{"formula": "(0001)-oriented β-Si₃N₄ with 6.0 NH₂ and 6.0 NH surface species per nm²", "case": "band of the antisymmetric N-H stretch of NH2 bonded to Hf and Si (mixed with the N-H stretch of weakly hydrogen-bonded NH bonded to two Si; one mode per cell) at the reacting site after the step N-H* + Hf(NMe2)4 → N-Hf(NMe2)3* + HNMe2, 1.5 nm² cell", "xc": "PBEsol", "remark": "not checked against measurements; the product may have lower forms", "infrared intensity (per cell, field normal to the surface) [km/mol]": 1.6}
{"formula": "wurtzite AlN with Mg on 16.7% of the cation sites and Ta on 8.33% of the cation sites", "case": "stress-free, one quasi-random Al36Mg8Ta4N48 cell, uniform polarization reversal through the layered hexagonal structure", "xc": "LDA", "remark": "the same calculation in r2SCAN+rVV10 missed its lab check; real films switch at far lower fields", "intrinsic coercive field from the path's steepest slope (forward) [MV/cm]": 17.0, "intrinsic coercive field from the path's steepest slope (backward) [MV/cm]": 15.8}
{"formula": "HfO2", "case": "recoiling O atom, monoclinic baddeleyite structure, axes a < b < c, β = 99°, bonded to 3 Hf, 192-atom cell at 0 K, kicked along [0.79 -1 0.68], 33° from pointing at a bonded neighbour, on a line that passes 1.0 Å from the O atom 2.6 Å ahead, one trajectory after a recoil of 29.7 eV", "xc": "r2SCAN molecular dynamics", "distance of the struck atom from its site (at 28.05 fs) [Å]": 3.22, "distance of the struck atom from its site (at 41.64 fs) [Å]": 3.96, "distance of the struck atom from its site (at 62.87 fs) [Å]": 4.25, "distance of the struck atom from its site (at 93.45 fs) [Å]": 5.10, "distance of the struck atom from its site (at 139.97 fs) [Å]": 4.91, "distance of the struck atom from its site (at 209.62 fs) [Å]": 4.85}
{"formula": "wurtzite AlN", "sg": "P6₃mc, #186", "case": "O interstitial (Oᵢ), in the lowest form on its migration path", "xc": "PBEsol", "remark": "not checked against measurements", "lowest principal value of the elastic dipole (positive if it expands the crystal) (charge 0) [eV]": 6.8, "middle principal value of the elastic dipole (positive if it expands the crystal) (charge 0) [eV]": 11.3, "highest principal value of the elastic dipole (positive if it expands the crystal) (charge 0) [eV]": 15.8}
{"formula": "bare tungsten(110)", "case": "pentakis(dimethylamido)tantalum adsorbed on a full inhibitor layer of acetic acid (bound by AcOH → C2H3O2* + ½ H2; 7.4 per nm²), less one molecule per cell,, 1.48 nm² cell", "xc": "rev-vdW-DF2//r2SCAN+rVV10", "remark": "not checked against measurements", "molecular adsorption energy (negative if bound) [eV]": -0.51}
{"formula": "gaseous AlCl3(thf)", "case": "name: trichloro(tetrahydrofuran)aluminium", "xc": "ωB97M-V//ωB97X-D3(BJ)", "Cl 3p share of the orbital emptied by vertical ionization [%]": 100, "root-mean-square radius of the orbital emptied by vertical ionization [Å]": 2.3}
{"formula": "Cl at the (10-12)[1-210] symmetric tilt grain boundary of hcp Ru", "case": "one solute atom per 0.69 nm²", "xc": "PBEsol", "remark": "only its sign in r2SCAN was checked against measurements", "Rice-Wang change in the work of separation per solute atom (negative if embrittling) (solute left where the cleavage finds it) [eV]": -3.75}
{"formula": "gas-phase dissociation CuCp(C2Me2) → Cu(C2Me2) + Cp", "case": "C2Me2: 2-butyne", "xc": "PBE0-D3(BJ)//ωB97X-D3(BJ)", "remark": "not checked against measurements", "bond dissociation energy at 0 K [eV]": 3.46}
{"formula": "the (20-23) twin boundary in WC-type MoP", "xc": "r2SCAN", "remark": "not checked against measurements", "grain boundary energy [J/m²]": 1.232, "excess volume per area [Å]": 0.20}
{"formula": "amorphous In-Ga-Zn-O (In:Ga:Zn = 3:1:2)", "case": "H atom (neighbours Ga at 1.55 Å (which has 3 O), In at 2.35 Å (5 O); nearest O at 2.57 and 2.70 Å) at an O vacancy holding one H (charge -1; as H on metal; the missing O was bonded to 2 In and 1 Ga; nearest metals Ga at 1.8 Å, In at 2.2 Å, In at 2.4 Å, Ga at 3.4 Å and Zn at 3.5 Å)", "xc": "LAK on r2SCAN geometries", "remark": "such values missed their lab check, which had only other elements; a learned potential made the glass; it may ionize in a larger cell; metals trap two of the electrons, and in HSE06 such forms are almost never as stable as charge +1", "quadrupole coupling C_Q of ²H [MHz]": 0.091, "field-gradient asymmetry η": 0.08}
{"formula": "amorphous In-Ga-Zn oxide (In:Ga:Zn = 1:2:1)", "case": "Ga atom (bonded to 5 O; 3.45 Å from the defect) at interstitial H (charge +1; as a hydroxyl; nearest metals In at 2.5 Å, Ga at 2.5 Å, In at 2.6 Å, Ga at 3.0 Å and Ga at 3.0 Å)", "xc": "LAK on r2SCAN geometries", "remark": "such values missed their lab check; a learned potential made the glass; includes a lasting rearrangement of the glass", "quadrupole coupling C_Q of ⁷¹Ga [MHz]": -17.0}
{"formula": "wurtzite-structure GaN with 8.33% of its cation sites occupied by Lu", "case": "(0001) film at +1% biaxial strain, one quasi-random Ga44Lu4N48 cell", "xc": "r2SCAN+rVV10", "remark": "not checked against measurements", "electromechanical coupling kt² [%]": 4.4}